Computed values

We ran DD-PBE0 on HSE06 geometries on a pair made of Ge at a substitutional site and the Fe interstitial (Ge(Si)–Fe(i)) in diamond cubic Si (charge +1, spin 3/2, about Cs symmetry, nucleus: Si with 4 Si at 2.36 to 2.43 Å and 1 Fe at 2.68 Å, 2.68 Å from the atom with the most spin) (remark: the isotropic part lacks core polarization) and found that its Si-29 contact hyperfine constant is -5.38 MHz and its anisotropic HF interaction constant b for ²⁹Si (defined by A∥ = a + 2b) is -1.62 MHz.